Computed values

Task: estimate the HSE06 result for Ga2Te3 (gallium telluride) (Imm2).
Answer: calculated smallest direct gap 1.153 eV

Task: estimate the LC-ωPBE+SOC result for trigonal AgC2N3 (P3121) (+3% uniaxial strain along [1-100], other dimensions held).
Answer: calculated smallest direct gap 9.757 eV